1. F-covered SiO2(0001) (α-quartz, 9.7 F/nm²), etch step (*O)SiF3 + FNO(g) → *ONO + SiF4(g) (FNO breaking the last Si-O back bond; once the site has reacted with 1 HF), supercell cross-section 1.44 nm²: rev-vdW-DF2//r²SCAN+rVV10 (remark: r2SCAN+rVV10 missed its lab check on barriers; a lower path may exist) activation barrier (from the adsorbed state) 1.10 eV, transition-state energy (relative to the separated reactants) 0.91 eV, reverse barrier (from the adsorbed products) 1.26 eV, overall barrier (largest rise from any state to a later one, desorption included) 1.10 eV
2. otherwise hydrogen-terminated Si(110) surface, reaction SiH2Br2(g) → SiH2Br* + Br* (dissociative adsorption) at two bonded surface atoms (bare Si and bare Si), slab area 1.25 nm² per cell: HSE06-D3(BJ)//r²SCAN+rVV10 (remark: r2SCAN+rVV10 missed its lab check on barriers) activation barrier (from the adsorbed state) 0.00 eV, transition-state energy (relative to the separated reactants) -0.69 eV, reverse barrier 2.10 eV, overall barrier (largest rise from any state to a later one) 0.00 eV